- trigonal Rb₇FrO₃ in P3m1, no. 156: DFT-HSE06 calculated Eg (with SOC) 0.00 eV
- orthorhombic In₅Th₃ in Cmcm, no. 63: DFT-r2SCAN calculated Eg (with SOC) 0.00 eV
- tetragonal Pt₅HfGe in P4/mmm, no. 123: DFT-r2SCAN calculated Eg (with SOC) 0.00 eV
- tetragonal AuCu₃Ca₂As₄ in P-4m2, no. 115: DFT-r2SCAN calculated Eg (with SOC) 0.00 eV
- tetragonal Ga₄IrRh₃Y₂ in P-4m2, no. 115: DFT-r2SCAN calculated Eg (with SOC) 0.00 eV
- monoclinic WNb₂S₆ in C2/m, no. 12: DFT-HSE06 calculated Eg (with SOC) 0.00 eV
- tetragonal BiPt₉Hf₂ in P4/mmm, no. 123: DFT-r2SCAN calculated Eg (with SOC) 0.00 eV
- monoclinic TaHfN in C2/m, no. 12: DFT-HSE06 calculated Eg (with SOC) 0.00 eV